Computed values

HISS predicts that an S vacancy with added H near the interface of amorphous HfO2 on monolayer WS2 (1L-WS2 side of interface 1, defect-interface separation 1.5 Å) (remark: one site in one model; shallow levels aren't counted; the passivant doesn't stay bonded at the defect; its depth differs with its charge) has a stable charge with the Fermi level at the VBM of monolayer WS2 of 1 e and a stable charge with the Fermi level at the CBM of monolayer WS2 of -1 e.